{"compound": "CuZn2AlS4", "space_group": "Pmn21", "method": "r2SCAN", "E_form [eV/atom]": -0.97}
{"compound": "Cs2YCuBr6", "space_group": "Cm", "method": "r2SCAN", "E_form [eV/atom]": -1.78}
{"compound": "tellurium dioxide", "space_group": "P21/c", "method": "PBE", "E_form [eV/atom]": -0.98, "measured": "TeO2 (tetragonal, P41212): formation enthalpy -316.3 kJ/mol (298 K)"}
{"compound": "Cu3TaSe3S", "space_group": "R3m", "method": "PBE", "E_form [eV/atom]": -0.55}
{"compound": "molybdenum trifluoride", "space_group": "R-3c", "method": "HSE06", "E_form [eV/atom]": -2.56}
{"compound": "Mg3CdO4", "space_group": "Cmmm", "method": "HSE06", "E_form [eV/atom]": -2.28}
{"compound": "NaCu2TaS4", "space_group": "P-42m", "method": "r²SCAN+rVV10", "E_form [eV/atom]": -0.87}
{"compound": "SrIn2", "space_group": "P63/mmc", "method": "r2SCAN", "E_form [eV/atom]": -0.62}